crystal	symmetry	functional	magnetic moment [μB/atom]
SnSiF6	P3	DFT (r2SCAN)	0.00